Computed values

formula  system  functional  remark  barrier height for a single migration step of 2.74 Å (second-shortest distance) [eV]
bixbyite scandium sesquioxide  vacancy-mediated O self-diffusion, 2+ charge state  HSE  not checked against measurements  1.16